At the DFT (PBEsol) level, Sn3Cd2ZnO6 (space group Cm, No. 8) shows a hole conductivity effective mass (directional harmonic mean) of 0.317 m₀ and an alloy formation enthalpy from the Cm parent compounds CdSnO2 and ZnSnO2 of 9.029 meV/atom.

According to MACE-MPA-0+D3(BJ) (machine-learned potential), a two-dimensional crystal of monoclinic InSe (1 ML) has a cleavage energy of 0.48 J m-2.